monoclinic Sc₃AsTe₂ (C2/c), neutral V_Sc (site 1 of 2), 36-atom cell, from the pure elements by r²SCAN => energy of formation 1.14 eV